Q: What does MACE-MPA-0 (machine-learned potential) give for Li substituting for Ni in B20 NiSi (P213) (1 in 16)?
A: The substitution energy E_sub is 1.1 eV.

Q: What does SevenNet-l3i5 (machine-learned potential) give for a Sn(Al) center (site 2 of 7) in Hf5Al11 (P4mm, no. 99) (1 of 22 replaced)?
A: The substitution energy E_sub is 0.6 eV.

Task: estimate the DFT-HSE06 result for a Rh(Co) center in MoIr2Co (Cmcm, no. 63) (1 of 8 replaced).
Answer: substitution energy E_sub -1.2 eV

Task: estimate the DFT-PBEsol result for a Pb(Al) center in ThNiAl (P31m, no. 157) (1 of 9 replaced).
Answer: substitution energy E_sub 0.7 eV

Q: What does MACE-MPA-0 (machine-learned potential) give for S substituting for As in CuAl3As2Se2 (P-4m2) (1 in 8)?
A: The substitution energy E_sub is -0.3 eV.

Task: estimate the DFT-PBEsol result for a C(As) center (site 1 of 4) in Ga2AlBAs4 (Cm, no. 8) (1 of 36 replaced) (remark: doubtful).
Answer: substitution energy E_sub 1.4 eV

Task: estimate the PET-OMAD-S (machine-learned potential) result for a Pd(Pt) center in LiLaPtSn (F-43m, no. 216) (1 of 8 replaced).
Answer: substitution energy E_sub 0.3 eV

Q: What does DFT-PBEsol give for Mn substituting for Mg in MgGd3O (R-3m) (1 in 6)?
A: The substitution energy E_sub is 1.2 eV.

Task: estimate the DFT-PBEsol result for a Zr(Ti) center in TiRuPtAl (P4mm, no. 99) (1 of 8 replaced).
Answer: substitution energy E_sub 0.4 eV

Task: estimate the BEEF-vdW result for a Pd(Cu) center in RuCu3Al8 (Pm-3m, no. 221) (1 of 6 replaced).
Answer: substitution energy E_sub -1.2 eV

Task: estimate the SG4 result for a Pb(Ga) center in Y3Pd4Ga4 (C2/m, no. 12) (1 of 12 replaced) (remark: doubtful: it includes the strain energy of another functional's geometry).
Answer: substitution energy E_sub 1.1 eV

Task: estimate the OFR2 result for Pb substituting for Mg in MgY3O (R-3m) (1 in 7) (remark: doubtful: it includes the strain energy of another functional's geometry).
Answer: substitution energy E_sub -1.4 eV

Task: estimate the MACE-MPA-0 (machine-learned potential) result for S substituting for Se in Mg3HgSe4 (P-43m) (1 in 16).
Answer: substitution energy E_sub -0.2 eV

Q: What does PET-OMAD-S (machine-learned potential) give for Ag substituting for V in B-V2O5 (C2/c) (1 in 8)?
A: The substitution energy E_sub is 10.4 eV.

Q: What does BEEF-vdW give for Si substituting for Ga (next to 1 N) in Ga3N2P (P3m1) (1 in 12) (remark: doubtful: it includes the strain energy of another functional's geometry)?
A: The substitution energy E_sub is -0.3 eV.

Task: estimate the r2SCAN+SOC result for a Te(As) center (site 1 of 5) in In5GaAs5Sb (Cm, no. 8) (1 of 15 replaced) (remark: doubtful: it includes the strain energy of another functional's geometry).
Answer: substitution energy E_sub 0.4 eV